Relaxed structures from a DFT study of the Sb vacancy at the Al core of the 30° Shockley partial in AlSb (F-43m)

They can include metastable forms and reference structures, such as a clean host or a free molecule. Learned potentials proposed many of the starting structures, and made any amorphous part.

The defect in the dipole's cell (Al288Sb287, charge +2), relaxed in r2SCAN:
575
Lattice="23.3494 -21.4254 1.0394 22.1577 21.4254 -0.9375 0 0 17.4789" pbc="T T T"
Sb 13.609 10.254 -0.397
Al 16.148 11.142 -0.266
Al 31.297 11.126 -0.341
Sb 18.729 6.688 -0.207
Sb 26.309 6.671 -0.168
Al 21.259 7.566 -0.169
Al 28.818 7.561 -0.223
Sb 21.227 10.241 -0.188
Sb 28.789 10.229 -0.237
Al 23.752 11.125 -0.182
Sb 16.173 13.83 -0.247
Al 18.715 14.704 -0.164
Al 26.271 14.691 -0.182
Sb 23.887 3.109 -0.084
Al 18.805 4.015 -0.132
Al 26.403 4.001 -0.112
Sb 23.753 13.802 -0.149
Sb 18.78 17.384 -0.08
Sb 26.296 17.367 -0.102
Al 21.319 18.289 -0.049
Sb 14.119 -0.486 0.136
Al 24.008 0.436 0.052
Al 16.576 0.46 0.051
Al 33.567 4.279 0.117
Al 14.144 -3.168 0.296
Al 29.277 -3.117 0.266
Sb 31.912 -7.554 0.427
Sb 34.471 -3.901 0.431
Al 11.686 -6.867 0.493
Al 34.442 -6.612 0.529
Sb 11.713 -4.237 0.504
Sb 9.139 -7.642 0.635
Al 6.643 -3.15 0.766
Al 37.026 -3.07 0.912
Sb 6.693 -0.457 0.926
Al 4.243 0.488 1.036
Sb 44.872 -0.452 1.15
Al 42.366 0.453 1.207
Sb 4.597 3.145 1.304
Sb 37.184 -0.411 1.365
Al 7.17 4.014 1.386
Al 37.585 4.095 1.532
Sb 7.231 6.694 1.49
Sb 37.613 6.747 1.646
Al 9.784 7.55 1.701
Sb 12.44 3.077 1.827
Sb 32.565 10.299 1.839
Al 12.339 11.172 1.764
Sb 35.11 3.211 1.868
Sb 14.91 6.686 1.872
Al 32.56 7.647 1.853
Sb 17.425 10.254 1.934
Sb 10.434 -0.668 1.994
Al 14.971 4.008 1.958
Sb 22.526 6.674 2.026
Sb 30.077 6.69 1.965
Al 17.446 7.574 1.964
Al 25.046 7.559 2.02
Sb 25.012 10.232 2
Al 19.96 11.132 1.994
Al 27.529 11.117 1.958
Sb 19.974 13.811 2.025
Sb 27.52 13.788 1.986
Al 22.503 14.699 2.045
Sb 20.085 3.118 2.076
Sb 27.616 3.103 2.107
Al 22.609 4.001 2.092
Al 30.097 4.022 2.095
Sb 22.555 17.378 2.13
Al 25.079 18.284 2.109
Sb 25.307 -0.459 2.234
Sb 32.722 -0.471 2.162
Al 27.817 0.433 2.208
Sb 20.293 -18.287 2.3
Al 22.845 -17.391 2.306
Sb 17.736 -0.447 2.296
Al 20.245 0.449 2.252
Al 12.821 0.451 2.253
Sb 22.967 -14.718 2.42
Al 25.502 -13.827 2.439
Al 22.993 -6.688 2.449
Sb 22.933 -4.013 2.378
Al 17.881 -3.121 2.404
Al 25.455 -3.131 2.389
Al 17.967 -13.801 2.488
Sb 17.973 -11.133 2.523
Sb 25.535 -11.149 2.476
Al 28.07 -10.264 2.529
Al 20.491 -10.247 2.476
Sb 20.471 -7.573 2.462
Sb 28.067 -7.585 2.503
Al 15.424 -6.706 2.543
Sb 15.38 -4.03 2.496
Sb 30.56 -4.018 2.493
Al 30.6 -6.696 2.588
Al 10.4 -3.282 2.615
Al 33.087 -3.098 2.55
Sb 33.161 -11.177 2.691
Al 12.941 -10.29 2.664
Sb 12.924 -7.628 2.702
Sb 35.712 -7.553 2.744
Al 35.046 0.656 2.656
Al 7.874 -6.759 2.834
Sb 7.886 -4.094 2.899
Al 38.262 -6.705 2.977
Al 8.157 0.457 2.998
Sb 38.328 -4.025 3.066
Al 40.886 -3.147 3.16
Sb 3.068 -0.457 3.227
Al 0.572 0.461 3.283
Sb 41.15 -0.477 3.387
Al 38.657 0.397 3.486
Sb 8.492 3.084 3.557
Sb 38.79 3.102 3.677
Al 11.073 3.912 3.942
Sb 11.069 6.617 3.917
Al 36.367 7.623 3.854
Sb 33.832 6.818 4.013
Al 13.605 7.554 4.032
Sb 13.607 10.25 3.974
Al 31.301 11.154 4.048
Al 33.853 4.181 4.051
Sb 28.794 10.247 4.138
Al 16.147 11.135 4.11
Sb 16.17 13.82 4.138
Sb 16.265 3.118 4.185
Sb 31.419 3.102 4.22
Al 18.804 4.006 4.247
Sb 18.725 6.682 4.167
Sb 26.314 6.676 4.208
Al 21.258 7.561 4.207
Al 28.822 7.579 4.159
Sb 21.23 10.239 4.182
Al 23.757 11.125 4.192
Sb 23.765 13.805 4.22
Al 18.71 14.696 4.214
Al 26.288 14.696 4.19
Sb 23.87 3.109 4.298
Al 26.373 4.004 4.292
Sb 18.772 17.374 4.31
Sb 26.339 17.377 4.265
Al 21.307 18.279 4.33
Sb 21.544 -0.45 4.427
Sb 29.018 -0.466 4.439
Al 24.05 0.438 4.415
Al 31.513 0.404 4.375
Al 16.413 0.453 4.449
Sb 24.122 -18.283 4.487
Al 26.672 -17.384 4.524
Al 19.133 -17.397 4.553
Sb 26.767 -14.709 4.627
Al 21.726 -13.819 4.619
Sb 24.258 -7.578 4.643
Al 19.213 -6.687 4.65
Sb 19.154 -4.014 4.585
Sb 26.73 -4.024 4.597
Al 21.666 -3.123 4.556
Al 29.255 -3.13 4.644
Sb 13.882 -0.465 4.562
Sb 19.208 -14.719 4.654
Al 29.31 -13.825 4.703
Sb 21.747 -11.142 4.659
Sb 29.352 -11.142 4.727
Al 24.273 -10.255 4.66
Al 16.724 -10.249 4.721
Sb 16.7 -7.58 4.714
Al 26.787 -6.699 4.675
Al 14.102 -3.136 4.67
Sb 14.216 -11.152 4.82
Sb 31.913 -7.56 4.796
Sb 34.482 -3.913 4.792
Al 31.894 -10.256 4.851
Al 11.63 -6.693 4.871
Al 34.447 -6.62 4.897
Sb 11.593 -3.996 4.887
Sb 9.13 -7.609 5.011
Al 6.71 -3.163 5.135
Al 37.066 -3.107 5.25
Sb 6.968 -0.477 5.238
Al 35.115 0.703 5.269
Al 4.437 0.456 5.366
Sb 44.821 -0.464 5.551
Al 42.325 0.449 5.624
Sb 37.441 -0.479 5.701
Sb 4.614 3.131 5.658
Al 7.178 4.004 5.734
Sb 7.238 6.686 5.848
Al 37.61 4.093 5.887
Sb 37.634 6.749 6.008
Sb 35.133 3.224 6.149
Al 9.787 7.547 6.064
Al 12.338 11.172 6.134
Sb 12.398 3.051 6.218
Sb 14.895 6.668 6.247
Al 32.572 7.65 6.219
Sb 32.568 10.3 6.218
Al 14.946 3.983 6.335
Sb 30.092 6.686 6.329
Al 17.435 7.561 6.336
Sb 17.422 10.243 6.307
Al 27.533 11.11 6.34
Al 30.15 4.013 6.391
Sb 22.535 6.675 6.401
Al 25.056 7.555 6.399
Sb 25.015 10.229 6.376
Al 19.958 11.123 6.363
Sb 19.978 13.802 6.394
Sb 27.517 13.78 6.367
Al 22.506 14.696 6.411
Sb 32.967 -0.398 6.51
Sb 20.098 3.122 6.454
Sb 27.653 3.108 6.473
Al 22.623 4.002 6.485
Sb 22.566 17.375 6.494
Al 25.089 18.287 6.465
Sb 25.283 -0.459 6.632
Sb 17.768 -0.449 6.599
Al 27.784 0.436 6.616
Al 20.27 0.451 6.589
Sb 20.386 -18.296 6.722
Al 22.906 -17.386 6.7
Sb 22.982 -14.71 6.797
Al 25.51 -13.812 6.814
Sb 25.545 -11.135 6.848
Sb 20.472 -7.568 6.84
Al 22.993 -6.686 6.824
Sb 15.384 -4.031 6.838
Sb 22.93 -4.012 6.757
Al 17.886 -3.121 6.76
Al 25.451 -3.13 6.765
Al 12.666 0.432 6.805
Al 17.984 -13.795 6.854
Sb 17.981 -11.126 6.899
Al 28.079 -10.252 6.902
Al 20.498 -10.241 6.85
Sb 28.081 -7.571 6.874
Al 15.431 -6.704 6.9
Sb 30.59 -3.993 6.855
Al 33.12 -3.053 6.901
Al 12.939 -10.283 7.005
Sb 12.928 -7.624 7
Al 30.616 -6.677 6.955
Sb 33.161 -11.181 7.06
Sb 35.707 -7.555 7.119
Al 7.874 -6.78 7.233
Al 10.374 -3.278 7.191
Sb 7.866 -4.116 7.314
Al 38.254 -6.701 7.358
Sb 38.306 -4.018 7.459
Al 40.866 -3.14 7.541
Sb 3.121 -0.452 7.524
Al 0.622 0.461 7.608
Al 7.997 0.487 7.553
Sb 10.367 -0.661 7.807
Sb 41.066 -0.463 7.807
Al 38.567 0.475 7.937
Sb 8.451 3.117 7.945
Sb 38.818 3.147 8.043
Al 36.378 7.628 8.215
Al 11.049 3.929 8.323
Al 33.859 4.115 8.324
Sb 11.059 6.629 8.29
Sb 13.606 10.254 8.345
Sb 33.862 6.764 8.357
Al 13.599 7.558 8.403
Al 31.315 11.101 8.446
Sb 18.729 6.688 8.535
Al 28.845 7.548 8.535
Sb 28.8 10.219 8.515
Al 16.147 11.137 8.481
Sb 16.174 13.823 8.509
Sb 16.278 3.117 8.55
Sb 31.417 3.138 8.576
Al 18.803 4.015 8.612
Sb 26.329 6.667 8.587
Al 21.259 7.566 8.575
Sb 21.227 10.242 8.554
Al 23.752 11.125 8.561
Sb 23.753 13.802 8.593
Al 18.717 14.696 8.579
Al 26.271 14.69 8.561
Sb 26.297 17.367 8.64
Al 31.637 0.477 8.664
Sb 23.918 3.114 8.683
Al 26.447 3.997 8.684
Sb 18.787 17.375 8.67
Al 21.325 18.284 8.694
Sb 21.505 -0.443 8.811
Sb 29.126 -0.446 8.776
Al 24.02 0.44 8.803
Al 16.575 0.46 8.791
Sb 24.157 -18.286 8.88
Al 19.167 -17.385 8.928
Al 26.698 -17.387 8.895
Al 21.657 -3.116 8.93
Sb 14.118 -0.486 8.876
Sb 19.217 -14.709 9.026
Sb 26.776 -14.71 8.994
Al 21.734 -13.813 8.991
Sb 21.758 -11.136 9.029
Al 24.281 -10.247 9.032
Sb 24.27 -7.57 9.014
Al 19.203 -6.68 9.023
Al 26.799 -6.686 9.044
Sb 19.141 -4.005 8.959
Sb 26.749 -4.009 8.965
Al 14.143 -3.168 9.037
Al 29.278 -3.117 9.005
Al 29.32 -13.833 9.069
Sb 29.355 -11.147 9.097
Al 16.714 -10.243 9.09
Sb 16.686 -7.572 9.088
Sb 14.199 -11.13 9.188
Al 31.894 -10.257 9.221
Sb 31.909 -7.561 9.166
Al 11.686 -6.867 9.236
Sb 11.712 -4.237 9.244
Sb 34.46 -3.913 9.162
Al 34.439 -6.619 9.27
Sb 9.146 -7.661 9.395
Al 6.643 -3.151 9.509
Al 37.019 -3.078 9.634
Sb 6.693 -0.457 9.668
Al 4.244 0.488 9.78
Sb 44.894 -0.46 9.897
Al 42.396 0.45 9.961
Sb 4.596 3.146 10.05
Sb 37.215 -0.416 10.081
Al 7.169 4.015 10.128
Al 37.644 4.094 10.248
Sb 7.231 6.695 10.232
Sb 37.631 6.754 10.38
Al 9.784 7.552 10.443
Sb 35.133 3.344 10.488
Al 12.339 11.177 10.507
Sb 12.436 3.077 10.564
Sb 14.907 6.686 10.611
Al 32.649 7.523 10.628
Sb 32.598 10.206 10.608
Sb 10.434 -0.668 10.733
Al 14.966 4.008 10.696
Sb 30.128 6.67 10.714
Al 17.444 7.573 10.705
Sb 25.013 10.233 10.742
Sb 17.425 10.252 10.678
Al 19.958 11.132 10.735
Al 27.531 11.115 10.699
Sb 27.522 13.786 10.727
Sb 20.086 3.119 10.818
Al 22.612 4.001 10.838
Sb 22.53 6.675 10.767
Al 25.05 7.559 10.761
Sb 19.974 13.812 10.77
Al 22.501 14.701 10.786
Sb 32.773 -0.436 10.931
Sb 27.769 3.118 10.875
Al 30.31 4.006 10.851
Sb 22.555 17.379 10.876
Al 25.079 18.285 10.851
Sb 17.735 -0.446 11.036
Sb 25.334 -0.445 10.981
Al 20.244 0.45 10.993
Al 27.851 0.444 10.956
Al 12.819 0.451 10.992
Sb 20.373 -18.295 11.115
Al 22.899 -17.387 11.082
Sb 22.943 -4.003 11.122
Al 17.881 -3.12 11.145
Al 25.468 -3.119 11.133
Sb 22.982 -14.712 11.171
Al 17.976 -13.79 11.22
Al 25.513 -13.82 11.185
Sb 25.544 -11.141 11.221
Al 20.5 -10.238 11.216
Sb 20.479 -7.565 11.204
Sb 28.076 -7.574 11.245
Al 23 -6.679 11.191
Sb 15.379 -4.031 11.237
Sb 30.576 -3.999 11.23
Al 35.081 0.82 11.195
Sb 17.984 -11.123 11.261
Al 28.078 -10.255 11.271
Al 15.423 -6.707 11.286
Al 30.61 -6.681 11.326
Al 33.105 -3.076 11.285
Sb 33.161 -11.174 11.434
Al 12.937 -10.288 11.406
Sb 12.922 -7.627 11.444
Al 10.4 -3.282 11.355
Sb 35.71 -7.546 11.49
Al 7.876 -6.76 11.58
Sb 7.886 -4.095 11.641
Al 38.256 -6.685 11.723
Al 8.158 0.46 11.738
Sb 38.309 -3.997 11.814
Al 40.879 -3.146 11.898
Sb 3.071 -0.457 11.972
Al 0.576 0.462 12.035
Sb 41.146 -0.477 12.125
Al 38.659 0.411 12.211
Sb 8.494 3.086 12.297
Sb 38.753 3.098 12.427
Al 36.354 7.623 12.586
Al 11.074 3.914 12.682
Sb 11.07 6.619 12.657
Sb 13.607 10.253 12.714
Sb 33.914 6.592 12.806
Al 13.605 7.556 12.772
Al 31.316 11.131 12.774
Sb 16.258 3.117 12.921
Sb 18.723 6.681 12.905
Sb 26.324 6.673 12.941
Al 21.253 7.564 12.942
Al 28.835 7.57 12.879
Sb 21.228 10.241 12.921
Sb 28.801 10.24 12.872
Al 16.145 11.143 12.851
Al 23.753 11.129 12.927
Sb 16.167 13.831 12.877
Al 26.286 14.699 12.926
Sb 23.897 3.112 13.028
Sb 31.7 3.13 13.032
Al 34.387 3.876 13.01
Al 18.795 4.005 12.982
Al 26.412 3.999 13.005
Sb 23.764 13.808 12.959
Al 18.708 14.704 12.955
Sb 26.339 17.379 13.005
Al 24.051 0.441 13.149
Al 31.566 0.449 13.149
Sb 18.763 17.383 13.053
Al 21.3 18.284 13.07
Sb 21.545 -0.45 13.165
Sb 29.069 -0.445 13.185
Al 16.41 0.453 13.188
Sb 24.144 -18.285 13.265
Al 19.108 -17.39 13.316
Al 26.687 -17.381 13.282
Sb 19.155 -4.017 13.326
Sb 26.751 -4.009 13.34
Al 21.666 -3.122 13.296
Sb 13.88 -0.467 13.302
Sb 19.197 -14.718 13.394
Sb 26.772 -14.705 13.374
Al 21.72 -13.819 13.362
Al 29.314 -13.819 13.447
Sb 21.746 -11.142 13.4
Al 24.274 -10.25 13.402
Sb 24.265 -7.572 13.385
Al 19.211 -6.69 13.391
Al 26.796 -6.686 13.417
Al 14.1 -3.137 13.411
Al 29.281 -3.11 13.388
Sb 29.356 -11.135 13.469
Al 16.721 -10.257 13.459
Sb 16.7 -7.588 13.455
Sb 31.914 -7.548 13.537
Sb 34.471 -3.896 13.535
Sb 14.214 -11.155 13.554
Al 31.896 -10.247 13.594
Al 11.627 -6.694 13.611
Al 34.445 -6.61 13.643
Sb 11.592 -3.998 13.628
Sb 9.134 -7.626 13.748
Al 6.709 -3.156 13.872
Al 35.119 1.045 13.851
Al 37.022 -3.041 13.98
Sb 6.97 -0.472 13.978
Al 4.44 0.458 14.11
Sb 44.802 -0.457 14.294
Sb 37.336 -0.369 14.406
Al 42.301 0.456 14.368
Sb 4.627 3.131 14.408
Al 37.111 3.93 14.424
Al 7.188 4.006 14.478
Sb 7.243 6.689 14.589
Sb 37.543 6.616 14.72
Al 9.791 7.551 14.804
Al 32.583 7.603 14.889
Sb 32.577 10.263 14.943
Al 12.341 11.177 14.874
Sb 12.399 3.051 14.957
Sb 14.896 6.668 14.985
Sb 17.422 10.244 15.042
Al 14.946 3.983 15.074
Al 30.194 4.026 15.069
Sb 22.53 6.675 15.132
Sb 30.09 6.691 15.063
Al 17.435 7.562 15.073
Al 25.049 7.559 15.121
Sb 25.011 10.231 15.108
Al 19.957 11.126 15.101
Al 27.528 11.112 15.065
Sb 19.977 13.806 15.132
Sb 27.515 13.782 15.101
Al 22.505 14.7 15.149
Sb 20.09 3.119 15.182
Sb 27.687 3.11 15.187
Al 22.613 4.002 15.199
Sb 22.563 17.379 15.232
Al 25.087 18.289 15.203
Sb 17.765 -0.452 15.336
Sb 33.088 -0.239 15.269
Al 20.266 0.449 15.323
Al 27.781 0.436 15.338
Sb 25.281 -0.46 15.364
Sb 20.344 -18.291 15.483
Al 22.878 -17.382 15.454
Sb 22.976 -14.707 15.54
Sb 22.927 -4.021 15.495
Al 17.883 -3.125 15.498
Al 25.45 -3.133 15.502
Al 12.667 0.432 15.544
Al 17.911 -13.871 15.588
Al 25.508 -13.806 15.555
Sb 17.943 -11.184 15.635
Sb 25.55 -11.127 15.589
Al 20.466 -10.274 15.588
Al 28.088 -10.233 15.643
Sb 20.458 -7.594 15.579
Sb 28.102 -7.545 15.614
Al 15.428 -6.71 15.638
Al 22.982 -6.699 15.563
Sb 15.382 -4.037 15.576
Sb 30.642 -3.928 15.6
Al 12.938 -10.291 15.736
Sb 12.925 -7.631 15.739
Al 30.641 -6.632 15.697
Al 33.185 -2.951 15.655
Sb 33.164 -11.176 15.799
Sb 35.709 -7.548 15.858
Al 10.374 -3.277 15.93
Al 7.87 -6.77 15.955
Sb 7.865 -4.109 16.047
Al 38.248 -6.669 16.087
Sb 38.284 -3.975 16.181
Al 40.847 -3.118 16.277
Sb 3.114 -0.45 16.262
Al 0.614 0.463 16.345
Al 8 0.488 16.292
Sb 10.369 -0.66 16.547
Sb 41.003 -0.435 16.539
Al 38.489 0.497 16.678
Sb 8.458 3.117 16.687
Sb 38.525 3.176 16.66
Al 36.398 7.607 16.937
Sb 11.062 6.629 17.029
Al 11.054 3.93 17.064
Sb 33.848 6.818 17.095
Al 13.602 7.558 17.142
Sb 16.28 3.117 17.288
Sb 31.276 3.113 17.335
Al 31.613 0.457 17.401
Sb 21.496 -0.45 17.545
Sb 29.101 -0.448 17.505
Sb 24.151 -18.286 17.615
Al 18.971 -17.398 17.612
Al 26.694 -17.384 17.634
Sb 26.776 -14.708 17.731
Al 21.702 -13.83 17.726
Sb 19.136 -4.014 17.696
Sb 26.748 -4.013 17.702
Al 21.65 -3.123 17.665
Sb 19.172 -14.729 17.76
Al 29.32 -13.832 17.807
Sb 21.739 -11.152 17.766
Sb 29.356 -11.145 17.835
Al 16.706 -10.258 17.826
Al 24.268 -10.257 17.768
Sb 16.681 -7.585 17.825
Sb 24.264 -7.579 17.751
Al 19.196 -6.69 17.76
Al 26.794 -6.691 17.781
Sb 14.19 -11.148 17.92
Al 31.895 -10.253 17.958
